First-principles data

Formula & Symmetry & Case & Functional & Remark & Result \\
\hline
I-substituted H:Si(100)-(2×1) (5.1 I/nm² replacing H, originally one H per dimer atom) & - & recoil ejection of SiI from the surface, SiI recoiling as a unit along the outward normal, bound to the surface by 3 Si–Si bonds, its Si initially 2.35 Å below the uppermost atom, 1.18 nm² supercell at 0 K & DFT-r2SCAN & - & mean length of its Si-Si bonds to the surface (before the kick) 2.38 Å; Si-I bond length within the group (before the kick) 2.45 Å; total Bader charge of the group (before the kick) 0.01 e \\
low quartz (SiO2) & - & fluorine-tin pair (F_O–Sn_Si), net magnetization 1 μB (q = 0), 0 μB (q = -1), metastable geometry for q = -1 & DFT-HSE06 & it has rearranged away from the named sites; such values missed their lab check & relaxation energy (charge 0, from the geometry of charge -1) 1.27 eV; Huang Rhys factor (charge 0, from the geometry of charge -1) 65; effective phonon energy (charge 0, along the 0/-1 configuration coordinate) 15 meV; relaxation energy (charge -1, from the geometry of charge 0) 1.40 eV; Huang Rhys factor (charge -1, from the geometry of charge 0) 58; effective phonon energy (charge -1, along the 0/-1 configuration coordinate) 19 meV \\
unsupported 6-cation-layer (001) slab cleaved from ferroelectric o-Hf0.5Zr0.5O2 (Pca21) & - & polar axis c, Hf and Zr in alternate planes, 1×2 cell, with 2 × (OH⁻ added on the positive face and H⁺ added on the negative face), doped with 1 La for Hf and 1 F for O per 53 Å² cell, dopants in the middle layers & r²SCAN on r²SCAN+rVV10 geometries & not checked against measurements; includes a lasting rearrangement of the host; includes a rearrangement of a face; sensitive to the arrangement of H; its sign can depend on which middle layer the dopants took & change on doping in the vacuum-level step (polarization's positive face minus polarization's negative face) 0.35 eV \\
substitutional Si on an Ga site near the amorphous SiO2/amorphous InGaZnO4 interface & - & d = 0.7 Å from interface 2 into a-InGaZnO4, local coordination 4 × O & DFT-HSE06 & one site in one model & net spin moment (charge state +1) 0.00 μB; length of the Si atom's shortest bond, to O (charge state +1) 1.612 Å; intrinsic atomic orbital (IAO) charge of the Si atom (charge state +1) 1.76 e \\
solution-phase oxidation by ClO⁻ of the Ge–Si linkage in Ge(OH)3–SiH3 (a cluster mimicking SiGe, with water as solvent) & - & reactants plus 3 explicit H2O, etchant conc. 1 M, multistep oxidative route & ωB97M-V/C-PCM//B3LYP-D4 & this method missed its lab check; only the oxidant's O transfer was searched, and its Cl transfer may be much faster; ωB97M-V's barriers for Ge and SiGe are far above those from measured etch rates & Gibbs energy barrier at 25 °C (largest rise from the reactants or any minimum reached first) 21.6 kJ/mol; log10 of the Eyring rate per bond in s⁻¹ (25 °C, 1 mol/L of etchant) 9.0 \\
zinc blende GaAs & - & vanadium-for-gallium substitution, charge 0, spin 1, about Td symmetry, nucleus: V with 4 As at 2.47 Å, part of the defect and with the most spin & PBEsol on HSE06 geometries & not checked against measurements & quadrupole coupling eQVzz/h of ⁵¹V 0.00 MHz \\
HCl-treated amorphous HfO2 with 1.7 HCl/nm² adsorbed on a surface that started with 6.7 OH/nm² & - & lateral cell area of 1.20 nm² & r²SCAN+rVV10 & a rebuilt layer, which a real surface needn't reach; one patch of a glass that a learned potential made & mean length of the intact back bonds to O after the modification (surface Hf bonded to 1 Cl of the added atoms) 2.150 Å \\
wurtzite GaN & No. 186 & beryllium-lithium pair (Be_Ga–Li_i), charge 0, atom: N with 1 Be at 1.70 Å and 3 Ga at 1.94 to 1.95 Å, 1.7 Å from the defect & DFT-r2SCAN & - & Bader charge of N (ground state) -1.78 e; change in the Bader charge of N (from the perfect crystal) -0.17 e \\
Ge & No. 227 & N on Ge's site at the 30° Shockley partial, Burgers vector 1/6⟨112⟩, line along ⟨110⟩, glide plane (111), core structure: glide set, with its core atoms paired along the line, one defect per 16.1 Å of line & DFT-r2SCAN & - & distance from N to its nearest atom (at the core, charge -1) 1.93 Å; Löwdin charge of N (at the core, charge -1) -0.77 e; distance of its best site from the core's centre (charge -1) 1.0 Å; excess Voronoi volume of its best site in the clean core (charge -1) 2.3 % \\
SnH3(CH3)···AlH2(CH3) product complex formed by gas-phase ligand exchange between SnH2(CH3)2 and AlH3 & - & S = 0 & r²SCAN-D4//ωB97X-D3(BJ) & not checked against measurements & enthalpy at 298 K relative to the separated reactants -60.2 kJ/mol \\
one O atom on free-standing graphene with a divacancy whose 4 rim atoms are replaced by O & - & - & RPBE-D3(0) on r²SCAN+rVV10 geometries & r2SCAN+rVV10 missed the one such barrier measured; bonds of the sheet break open; changing places with one of the sheet's atoms may be far easier; changing places with one of the sheet's atoms is probably far easier; partly strain, at r2SCAN+rVV10's lattice constant & energy relative to the free atom (at the transition state for passing through) -2.21 eV; energy relative to ½ O2 (at the transition state for passing through) 0.68 eV; energy relative to an adatom on the pristine sheet (at the transition state for passing through) -0.39 eV \\
monoclinic Ga2O3 & - & tin-vacancy pair (Sn_Ga–V_Ga), charge 0, spin 1, on the Ga site with 4 O at a mean 1.84 Å and the Ga site with 4 O at a mean 1.84 Å, about C2h symmetry, nucleus: Ga with 4 O at 1.82 to 1.86 Å, 4.28 Å from the atom with the most spin, mean of 2 alike & DFT-HSE06 & - & quadrupole coupling eQVzz/h of ⁶⁹Ga 15.5 MHz; field-gradient asymmetry η 0.80; net spin on the atom (in its Voronoi cell) 0.000 electrons \\